DFT results

Compound, Symmetry, Case, Theory, Remark, Result
ReV, "P2_1/m, No. 11", -, DFT-r2SCAN, -, density of states within about 0.2 eV of the Fermi level 0.528 states/eV per atom; mean Fermi velocity 5.581 10⁵ m/s; energy relative to the Imma structure 58.35 meV/atom
antiperovskite InLa3N, "Pm-3m, No. 221", +3% biaxial strain in the (001) plane, DFT-r2SCAN, -, "density of states within about 0.2 eV of the Fermi level 0.448 states/eV per atom; energy relative to the unstrained cell 20.42 meV/atom; mean in-plane stress, positive in tension 3.894 GPa"
F6KRe, "Fm-3m, No. 225", +3% uniaxial strain along [110], DFT-PBEsol, "doubtful: the average over energy may be far from the value at the Fermi level itself, and can even change the other way", density of states within about 0.2 eV of the Fermi level 1.018 states/eV per atom
Ba4CoAu, C2/m, -, DFT (LDA), "doubtful: the average over energy may be far from the value at the Fermi level itself, and can even change the other way", density of states within about 0.2 eV of the Fermi level 0.507 states/eV per atom
palladium metaarsenate (PdAs2O6), "P-31m, No. 162", "+1% biaxial strain in the (10-10) plane, other dimensions held", DFT-r2SCAN, -, "density of states within about 0.2 eV of the Fermi level 0.450 states/eV per atom; energy relative to the unstrained cell 1.939 meV/atom; mean in-plane stress, positive in tension 3.422 GPa"
AuIn2Ni2, "P3m1, No. 156", -, LDA (VWN), -, density of states within about 0.2 eV of the Fermi level 0.522 states/eV per atom
Mn2CSb, P63/mmc, -, AM05, -, density of states within about 0.2 eV of the Fermi level 0.902 states/eV per atom; spin polarisation near the Fermi level -33.00 %; largest spin moment on one atom 1.943 μB
Ni5V, "Cmmm, No. 65", +3% uniaxial strain along [001], DFT-r2SCAN, -, "density of states within about 0.2 eV of the Fermi level 1.023 states/eV per atom; energy relative to the unstrained cell 5.208 meV/atom; uniaxial stress, positive in tension 5.369 GPa"
Fe3Zn, "I4/mmm, No. 139", -, PBEsol+SOC, -, "density of states within about 0.2 eV of the Fermi level 0.715 states/eV per atom; largest spin moment on one atom 2.366 μB; largest orbital moment on one atom, in size 0.070 μB; energy relative to the Fm-3m structure -15.93 meV/atom"
AgAu2Ca3In3, "P-62m, No. 189", -, DFT-PBEsol, doubtful, density of states within about 0.2 eV of the Fermi level 0.537 states/eV per atom
Al2NiPt2Ru3, "P4/mmm, No. 123", -, mBEEF, -, density of states within about 0.2 eV of the Fermi level 0.925 states/eV per atom
CuRu3Y2, "R-3m, No. 166", -, MN12-L, -, density of states within about 0.2 eV of the Fermi level 0.900 states/eV per atom